{"formula": "entrance-channel complex for gas-phase formation of Al(SiF₃)F₂ from AlF₃ and SiF₂ by insertion", "case": "singlet", "xc": "ωB97X-D3(BJ)", "S − S(separated reactants) at 298 K and 1 bar [J/(mol K)]": -128.4, "net Hirshfeld charge on the first reactant moiety [e]": -0.31}
{"formula": "the second intermediate in the aqueous cleavage of the Ge-Si bond of GeH2(OH)-SiH3 (a cluster model of SiGe) by F⁻", "case": "3 further explicit waters, etchant at 1 mol/L, associative path; at this point: with the bond broken and a new group on the center", "xc": "ωB97M-V/SMD//B3LYP-D4", "IAO partial charge of the central Ge [e]": 1.23, "IAO atomic charge on the departing Si atom [e]": -0.26, "Wiberg bond order of the new Ge–F bond": 0.56}
{"formula": "SiO₂ (amorphous, densified)", "case": "one Xe atom", "xc": "transition-state theory on r2SCAN on r2SCAN+rVV10 geometries", "remark": "not checked against measurements; the glass is a bond-switching model; uncertain by an order of magnitude or more; a real film may be far more permeable", "lg P at 25 °C (permeability P in mol/(m·s·Pa), dilute permeant, median over 5 cells)": -98.6, "lg P at 200 °C (permeability P in mol/(m·s·Pa), dilute permeant, median over 5 cells)": -67.6, "lg P at 400 °C (permeability P in mol/(m·s·Pa), dilute permeant, median over 5 cells)": -51.8, "lg P at 900 °C (permeability P in mol/(m·s·Pa), dilute permeant, median over 5 cells)": -35.9}
{"formula": "a-InGaZnO₄", "case": "Ga atom (bonded to 4 O; 2.90 Å from the defect) at an O vacancy holding one H (charge +1; as H on metal; the missing O was bonded to 2 Ga and 1 Zn; nearest metals Ga at 1.8 Å, Zn at 1.8 Å, Ga at 2.9 Å, Zn at 3.8 Å and Ga at 3.9 Å)", "xc": "LAK on r2SCAN geometries", "remark": "such values missed their lab check; a learned potential made the glass", "⁷¹Ga QCC (C_Q) [MHz]": 28.9}